Calculated properties

With r2SCAN, we obtain for the (100) surface plane of CaAgAsO<sub>4</sub> (I-4) (8.4 Å film) a CBM depth below vacuum of 3.65 eV.